Simulation summary

* KFePdF6 [P4_2/mmc]: r²SCAN+U volume 15.2 Å³ per atom